Simulation summary

Q: What does r2SCAN+U give for orthorhombic YFeO3 (Pnma) (remark: without LO-TO splitting)?
A: The top optical phonon is 649 cm⁻¹.

Q: What does r2SCAN give for YBi5Ti3MoO18 (P1)?
A: The density is 7.61 g/cm³, the energy above competing phases is 14 meV/atom and the cohesive energy is 5.43 eV/atom.

Q: What does r2SCAN+DMFT at 600 K with J = 1.1 eV and a fixed double counting give for Mn10FeGe9N20 (I-4) (j: 1.1, double counting: fixed, bands: r2scan, kelvin: 600)?
A: The resistivity's change with a tenth of the assumed scattering rate is 4 %, the paramagnet's power factor at 600 K by DMFT is 1.1 μW/(cm K²) and the paramagnet's electronic thermal conductivity at 600 K by DMFT is 0.3 W/(m K).

Q: What does r2SCAN+U+rVV10 give for YCuO3 (Pnma)?
A: The calculated Kane energy of the transition across the least direct gap is 0.00 eV and the calculated height of the onset of absorption above the band gap is 0.25 eV.

Q: What does r2SCAN give for Bi2SeS2 (Pnma)?
A: The energy of formation is -0.42 eV per atom.

Task: estimate the r2SCAN result for a (101) slab of LiZn2GaO4 (I-42m).
Answer: surface energy 1.32 J/m²

Q: What does HSE06 give for LiLa2O2(AsO4) (P2/c)?
A: The calculated least direct gap is 5.78 eV.

Q: What does isotropic Eliashberg theory in r2SCAN give for Y3CS (C2/m) (spin-orbit: if heavy)?
A: The superconducting temperature by isotropic Eliashberg theory in r2SCAN, with any correction for spin-orbit coupling is 0.0 K.

Task: estimate the r2SCAN result for a (211) slab of K2IrVO6 (Fm-3m).
Answer: work function 4.82 eV

Task: estimate the isotropic Eliashberg theory in r2SCAN result for Co3Be4B2 (P-62m) (spin-orbit: if heavy).
Answer: superconducting temperature by isotropic Eliashberg theory in r2SCAN, with any correction for spin-orbit coupling 0.0 K

Task: estimate the r2SCAN+rVV10 result for InSnBi (P63/mmc).
Answer: energy of formation 0.08 eV per atom

Q: What does r2SCAN give for ZrNb2Ge6 (C222)?
A: The net moment is 0.00 μB per atom.